formula  symmetry  system  functional  remark  relative energy (lowest-energy step site set to zero) [eV]
Al (aluminum)  Fm-3m  atomic chlorine adsorbed on the (111) surface, unreconstructed, with the B step (close-packed, with a triangular microfacet), on the vicinal (332) surface with terraces 13.1 Å wide, one Cl per 8.5 Å of step, with Cl at the step, bonded to 1 Al of the terrace and 1 Al of the step's edge  DFT (PBEsol)  not checked against measurements; on a coarse k-mesh; may be a saddle  0.20